Computed values

Task: estimate the r²SCAN+rVV10 result for Pt2S6Ti [C2/m].
Answer: band gap pressure coefficient -72.0 meV/GPa, computed band gap volume deformation potential 2.32 eV, computed direct-gap volume deformation potential aV 2.32 eV and inverse volume compressibility 32.2 GPa

Task: estimate the r²SCAN result for Sc3Zr2TaN6 [C2/m].
Answer: visible transmittance T_vis at a film thickness of 10 nm 78 %, hyperbolic bandwidth 0.00 eV and average interband ε₂ between 800 and 2500 nm 13

Task: estimate the r²SCAN+rVV10 result for Ba3ScTe5 [P63/mcm] (remark: metallic, and in good metals electrons carry most of the heat).
Answer: bulk/shear modulus ratio 1.73, vl 3.27 km/s, transverse sound velocity 1.87 km/s, average elastic wave velocity vm 2.08 km/s, Debye characteristic temperature 191 K and minimum phonon thermal conductivity 0.37 W m⁻¹ K⁻¹

Task: estimate the r²SCAN result for Pt3Ta2Zn [P4/mmm].
Answer: compression modulus 236 GPa

Q: What does r²SCAN+rVV10 give for La3AuS6 [P-1]?
A: The 11 component of the elastic stiffness tensor in Voigt notation is 88.0 GPa, the 12 component of the elastic stiffness tensor in Voigt notation is 53.3 GPa, the 13 component of the elastic stiffness tensor in Voigt notation is 56.2 GPa, the 22 component of the elastic stiffness tensor in Voigt notation is 132 GPa, the 23 component of the elastic stiffness tensor in Voigt notation is 34.4 GPa and the 33 component of the elastic stiffness tensor in Voigt notation is 69.4 GPa.

Task: estimate the r²SCAN result for MoPt2Si3 [Pmc21].
Answer: density of states at the Fermi level 0.18 per eV per atom

Task: estimate the r²SCAN result for Cu5FePd2 [Pbam].
Answer: density of states at the Fermi level 0.44 per eV per atom

Task: estimate the r²SCAN result for N4SiSnZn2 [I-4].
Answer: energy separation ΔE to the next valence band 0.58 eV

Q: What does r²SCAN+U+rVV10 give for Br9Cs3Fe2 [P63/mmc]?
A: The EFG Vzz (Fe) is 1.71 ×10²¹ V/m² and the Fe-site field-gradient asymmetry parameter is 0.02.

Task: estimate the r²SCAN+U shifted to the HSE06 gap result for CrO6V2 [P-1].
Answer: refractive index (589 nm, nearly ⊥ ab plane) 2.28, refractive index n at 8° from [010] (λ = 589 nm) 2.29 and refractive index at 589 nm nearly normal to the bc plane 2.43

Q: What does r²SCAN give for Y6Mg5Al [Cmmm]?
A: The modulus of elasticity in shear is 30.3 GPa, the elastic modulus (E) is 74.9 GPa, the Poisson ratio is 0.24, the theoretical density is 3.51 g/cc, the inverse volume compressibility is 47.3 GPa and the universal anisotropy index (5G_V/GR + KV/KR − 6) is 2.2.

Q: What does r²SCAN give for AgO3Te [P21/m]?
A: The effective mass of electrons in the [10−1] direction is 1.1 m_0, the electron effective mass along an axis tilted 15 degrees from [101] is 1.8 m_0 and the effective electron mass in the b direction is 2.6 m_0.

Task: estimate the HSE result for Na5Co3F12 [P-62m].
Answer: computed Eg (one spin channel) 7.08 eV

Q: What does r²SCAN give for InMg3 [P63/mmc]?
A: The L* is 93, the CIELAB red-green coordinate a* is 0.00, the b* value is -2 and the C* is 2.

Task: estimate the r²SCAN result for Ca2Ge4MnZn3 [P-4m2].
Answer: mean atomic volume 19.1 Å³ per atom

Q: What does r²SCAN give for CoMg8Sn2 [C2/m]?
A: The N_3d(EF) of Co in states/(eV·Co atom) is 1.02, the N_5s(EF) of Sn in states/(eV·Sn atom) is 0.035 and the N_5p(EF) of Sn in states/(eV·Sn atom) is 0.44.